Si(100)-(2×1) passivated with one Cl per dimer atom (two per dimer), etch step (*Ge)2(*GeCl)SiCl + Cl(g) → (*Ge)(*GeCl)SiCl2 + *Ge• (Cl• breaking the Si-Ge back bond, from the Si side; Ge in place of three of the site's Si neighbours), surface area of 1.18 nm² per cell
functional: RPBE//r²SCAN+rVV10
remark: not checked against measurements; without the halogen atom's spin-orbit coupling
adsorption energy before reaction (negative if bound): -0.10 eV